Computed values

* Ca3SbP (space group R3c): diffusion Monte Carlo on cohesion (with LDA's fixed nodes, against r2SCAN) DMC correction to E_coh -0.21 eV per atom
* PbAu2O5 (space group P1): r2SCAN+rVV10 D_calc 9.73 g/cc, energy relative to competing phases 63 meV per atom, cohesive energy per atom 3.62 eV per atom
* SnSe2 (space group Pa-3), (110) surface: r2SCAN+rVV10 surface formation energy 0.24 J/m^2
* MgPd2 (space group Pnma): r²SCAN net spin moment 0.00 Bohr magnetons per atom
* Ti3Mn6Al2Ge2 (space group R-3m): GGA-PBEsol D_calc 6.93 g/cc, energy relative to competing phases 83 meV per atom, density of states at the Fermi energy 0.85 per eV per atom
* LiHgBi (space group F-43m): r2SCAN+rVV10 formation energy from the elements -0.20 eV per atom
* Ge2ClF3 (space group P213), (100) surface: r²SCAN surface formation energy 0.10 J/m^2
* InSnBSe5 (space group C2/m): r2SCAN+rVV10 average volume per atom 25.0 A^3/atom